First-principles data

SrCaMgTeO₆ [No. 8] by GGA-PBEsol → wavenumber of the lowest-lying optical phonon at the Brillouin zone centre (negative if imaginary) 37.38 cm-1, average electronic part of the relative permittivity 3.794, directionally averaged long-wavelength refractive index 1.948
HfTiVN₃ [No. 156], +1.6% isotropic strain within the (0001) plane by GGA-PBEsol (remark: without LO-TO splitting) → highest optical phonon frequency at Γ 577 cm-1